Simulation summary

compound, symmetry, case, functional, result
tetragonal Pt2Hf2Sc, P4/mbm, "substitutional Mg impurity at the Sc site, 1/6 substitution", r²SCAN, lattice constant a 7.561 Å; lattice constant c 3.396 Å; mean distance from the doped site to its 14 nearest neighbours 3.177 Å; change in volume per atom -0.369 %
NbMnRu2, P4/mmm, "Re substituting for Mn, 1 in 8", GGA-PBEsol, lattice constant a 4.188 Å; lattice constant c 3.259 Å; mean distance from the doped site to its 8 nearest neighbours 2.700 Å; change in volume per atom 0.366 %
orthorhombic PdPt3Y2Ge4, C222, "substitutional Ag impurity at the Pt site (4-fold site), 1/9 substitution", r²SCAN, lattice constant a 6.036 Å; lattice constant b 6.027 Å; lattice constant c 10.18 Å; mean distance from the doped site to its 4 nearest neighbours 2.605 Å; change in volume per atom 0.582 %
Mg4Au2Zn, R-3m, "Sn substituting for Zn, 1 in 7", r²SCAN, lattice constant a 4.591 Å; lattice constant c 22.09 Å; mean distance from the doped site to its 14 nearest neighbours 3.057 Å; change in volume per atom 1.215 %